At the DD-PBE0 on HSE06 geometries level, a nearest-neighbor Al_Si–Cr_i pair in Si (charge 0, spin 5/2, about C3v symmetry, nucleus: Si with 4 Si at 2.32 to 2.36 Å, 4.83 Å from the atom with the most spin, mean of 3 alike) shows a net spin on the atom (in its Voronoi cell) of 0.018 electrons.
According to r2SCAN on HSE06 geometries, a nearest-neighbor Vac_Si–H_i pair in 4H-SiC (P6_3mc, hexagonal) (4H polytype, charge -1, spin 1, on the hexagonal site of Si, about C3v symmetry, nucleus: Si with 4 C at 1.83 to 1.91 Å, 1.83 Å from the atom with the most spin, mean of 6 alike) has a net spin on the atom (in its Voronoi cell) of 0.006 electrons.
At the HSE06 level, P on Si's site next to interstitial O in α-quartz SiO2 (P3221) (charge 0, spin 1/2, about C2 symmetry, nucleus: Si with 4 O at 1.61 to 1.62 Å, 3.2 Å from the atom with the most spin, mean of 2 alike) shows a net spin on the atom (in its Voronoi cell) of -0.001 electrons, a net s spin on the atom (in its PAW sphere) of -0.001 electrons, a net p spin on the atom (in its PAW sphere) of -0.001 electrons and a net d spin on the atom (in its PAW sphere) of 0.001 electrons.
At the r2SCAN on HSE06 geometries level, interstitial Au in β-Si3N4 (P63/m) (charge 0, spin 1/2, about C3h symmetry, nucleus: Au with 9 N at 2.54 to 2.88 Å and 3 Si at 2.70 Å, part of the defect and with the most spin) shows a net spin on the atom (in its Voronoi cell) of 0.429 electrons.
At the DD-PBE0 on HSE06 geometries level, a nearest-neighbor N_O–N_O pair in monoclinic HfO2 (charge -1, spin 1/2, on the O site with 4 Hf at a mean 2.20 Å and the O site with 4 Hf at a mean 2.20 Å, about Ci symmetry, nucleus: Hf with 6 O at 2.06 to 2.27 Å and 1 N at 2.23 Å, 2.23 Å from the atom with the most spin, mean of 2 alike) (remark: this charge is never the stable one) shows a net spin on the atom (in its Voronoi cell) of 0.011 electrons.